DFT results

According to vdW-DF-cx, HSY (P63/mmc) (+2% biaxial strain in the (11-20) plane) has a V/N of 15.2 Å³ per atom. At the HSE06 level, CTi6 (P-31m) shows a wavenumber of the lowest-lying optical phonon at the Brillouin zone centre (negative if imaginary) of 153.6 cm^-1. According to LAK, PtSi (Pm-3m) (on the lattice of RuSi) has a density of states N(E) averaged over approximately E_F ± 0.2 eV of 0.237 states/eV per atom and a Fermi-surface average of v_F of 11.94 10⁵ m/s. According to PBEsol, TiWN2 (Pmmn) has a V/N of 9.6 Å³ per atom. At the LDA level, LiNaNb2S4 (P-3m1) shows a formation enthalpy of -1.46 eV per atom. According to PET-MAD-S 1.6+D3(BJ) (machine-learned potential), CsFr2I6K3 (C2/m) has a V/N of 51.3 Å³ per atom. At the HSE06 level, MgPb4Se5 (C2/m) shows a V/N of 27.7 Å³ per atom. At the AM05 level, Co5NbTi4 (P4/mmm) shows a magnetic moment of 0.34 μB per atom.